Simulation summary

At the DFT (PBEsol) level, the (010) surface plane of Rb₂Cu₂ZrS₄ (C2/m) (3.8 Å thick) shows an electron affinity of 1.99 eV.
According to DFT (PBEsol), the (110) surface plane of BaAgAlH₆ (F4̄3m) (10.8 Å thick) has an electron affinity of 3.84 eV.